SOGGA run on (11-20) Ag6InAl surface (space group R-3), 3.8 Å film finished: work function Φ = 4.33 eV
r²SCAN+SOC run on (100) HfTiTa2Ge2 surface (space group I4mm), 7.6 Å film finished: work function Φ = 4.20 eV